DFT results

## interfacial C at coincident Cu(111)/Mo(110), most stable site, one solute atom per 1.11 nm², matched at 10:8 surface cells, rotated by 5.3°, Mo strained by 0.3% and -1.7%
r2SCAN results
remark: an idealized interface, with no sites tried inside the Mo
shortest C-Cu distance from the solute: 1.93 Å
shortest C-Mo distance from the solute: 2.06 Å
Bader charge of the C solute: -1.31 e
Voronoi volume of the C solute: 8.3 Å³